First-principles data

Cu2Al3 (P-3m1) was studied in r2SCAN, where its density of states within about 0.4 eV of the Fermi energy equals 0.231 states/eV per atom.
Substitutional As on the P site in HgNaPO4 (Cmcm) (1 in 4) was studied in B3LYP, where its calculated widest band gap in the vicinity of the Fermi level equals 3.502 eV and its calculated ε(lowest unoccupied) − ε(highest occupied) equals 3.502 eV.
A neutral H vacancy (site 2 of 2) in CaH2O2 (P21/c) (40-atom cell) was studied in r2SCAN+D3(BJ) (remark: doubtful), where its calculated widest band gap in the vicinity of the Fermi level equals 3.470 eV.
Sn substituting for Ge in Be2Ge2PAs3 (C2) (1 in 8) was studied in BLYP (remark: doubtful: it includes the strain energy of another functional's geometry), where its substitution energy E_sub equals 0.22 eV.
Within r2SCAN+SOC, neutral interstitial Y in Y6SbTe3S2 (C2/m) (36-atom cell) is found to have a density of states within about 0.4 eV of the Fermi energy of 0.434 states/eV per atom.
A sheet of ZrHf2S4Se2 (Cm) (1 layer) was studied in LDA, where its directionally averaged hole effective mass (harmonic mean) equals 0.187 m_e.
Within rVV10, neutral Br on the S site in TaRbSBr4 (C2) (28-atom cell, from the pure elements) is found to have a formation enthalpy of 0.23 eV.
The (11-20) surface of Pt3Cu4 (R3m) (5.3 Å film) was studied in HSE06 (remark: doubtful: it includes the strain energy of another functional's geometry), where its surface formation energy equals 1.89 J m-2.
The (010) surface of La4N2O3 (C2/m) (3.7 Å film) was studied in HSE12, where its electron affinity (EA) equals 1.16 eV.
A neutral vacancy on the Zr sublattice in a sheet of ZrF4 (40-atom cell) was studied in r2SCAN, where its ionization potential (IP) equals 9.80 eV.
The (110) surface of Ga5Mg (C2/m) (14.7 Å film) was studied in BEEF-vdW (remark: doubtful: it includes the strain energy of another functional's geometry), where its surface formation energy equals 0.53 J m-2.
ordered Sn0.5Si2.5C (P-42m) was studied in PBEsol, where its density of states within about 0.4 eV of the Fermi energy equals 0.368 states/eV per atom and its highest zone-center phonon frequency of the computed cell equals 836.6 1/cm.
RuCuAg2Co2 (C2/m) was studied in r2SCAN, where its volume per atom equals 14.0 Å³ per atom.
Au substituting for Ru in TiRuAl5 (P4/mmm) (1 in 4) was studied in AM05, where its density of states within about 0.4 eV of the Fermi energy equals 0.445 states/eV per atom.
Within PBEsol, substitutional Ir on the W site in wolframite-type WMgO4 (1 in 8) (remark: doubtful: two programs disagree under PBEsol) is found to have a largest single-site spin moment (m_max) of 1.124 μ_B.
Within PET-OMat-S (machine-learned potential), Co3RbO6 (C2/m) is found to have a lowest optical phonon frequency at Γ (imaginary shown as negative) of 36.27 1/cm.
Within PET-MAD-S 1.6 (machine-learned potential), a neutral As interstitial in Ti3C2As (P63/mmc) (48-atom cell, from the pure elements) is found to have a formation enthalpy of 5.97 eV.
Rh substituting for Ta in LaTaO4 (Cmc21) (1 in 4) was studied in PBEsol, where its total spin magnetic moment of the cell equals 2 μ_B.
Within HSE06, the (10-10) surface of TaCaN2 (R-3m) (4.5 Å film) is found to have a vacuum work function of 3.00 eV.
Within optB86b-vdW, a sheet of ThNAt (P4/nmm) (1 layer) is found to have an ionization potential (IP) of 5.76 eV.
Substitutional Sn on the vanadium site in Mo2VTiN4 (P3m1) (1 in 4) was studied in LDA (remark: doubtful: it includes the strain energy of another functional's geometry), where its substitution energy E_sub equals 5.75 eV.
Within HSE06, the (100) surface of CoBiO3 (Pnma) (10.9 Å film) is found to have an electron affinity (EA) of 3.97 eV.
A (110) film of ZnTa8 (about 14 Å thick, with Ti for the outermost Ta) was studied in PBEsol, where its vacuum work function equals 4.23 eV.
Within PBEsol, a (100) film of SrB2C2 (about 8 Å thick ({110} on the underlying tetragonal axes)) is found to have an ionization potential (IP) of 4.25 eV.
Substitutional Zn on the Al site in AlAgBaH6 (F-43m) (1 in 4) was studied in PET-OMat-S (machine-learned potential), where its substitution energy E_sub equals 1.03 eV.
Within r2SCAN, P substituting for As in a sheet of GeAsSe (1 in 12) is found to have a substitution energy E_sub of 0.12 eV.
Within SCAN+rVV10, substitutional Sb on the Te site in Mg2TeCl2 (R-3m) (1 in 7) (remark: doubtful: the moment doesn't fit the electron count, so bands are partly filled on this k-mesh) is found to have a calculated widest band gap in the vicinity of the Fermi level of 1.079 eV and a calculated ε(lowest unoccupied) − ε(highest occupied) of 0.000 eV.
Within PET-OMat-S (machine-learned potential), a neutral vacancy on the Se sublattice (site 2 of 2) in VMo2Se2Te4 (P3m1) (36-atom cell, from the pure elements) (remark: doubtful: it includes the strain energy of another functional's geometry) is found to have a formation enthalpy of 1.61 eV.
Within r2SCAN, ordered K1.75Na0.25O (Imm2) is found to have a K2O–Na2O mixing energy (P42/mnm endmembers as reference) of 11.80 meV/atom.
Within PBEsol, Zr2FePtSb2 (I-42d) is found to have a heat of formation of -0.85 eV/atom.
The (11-20) surface of LaNaSe2 (R-3m) (13.0 Å film) was studied in sX-LDA (remark: doubtful: it includes the strain energy of another functional's geometry), where its surface formation energy equals 0.79 J m-2.
Mg2Hg4Se5S (P1) was studied in r2SCAN, where its isotropic aggregate VS equals 1.530 km s⁻¹ and its Debye temperature ΘD from the average sound velocity equals 169.5 K.